First-principles data

Formula	Space group	Case	Theory	Surface energy [J/m²]
B2 TiCo	Pm-3m	(110) surface, 10.5 Å film	PBE	1.84